Calculated properties

[HISS] As-substituted Ge dangling-bond site (two Ge and one O back-bonds) near the GeO2/Ge(001) interface, 0.8 Å into the Ge from interface 1 (remark: one site in one model; shallow levels aren't counted): stable charge across the gap of Ge = 0.00 e